Formula; Symmetry; System; Theory; Formation energy [eV per atom]
Ga2VSe4; P-3m1; -; r2SCAN+rVV10; -0.8
KLi2Cu3As2; R-3m; -; DFT-r2SCAN; -0.4
Sc3Ir4Zn; P4/mmm; -; DFT-r2SCAN; -0.9
LiCo5S8; F-43m; spin polarisation off; DFT-r2SCAN; -0.6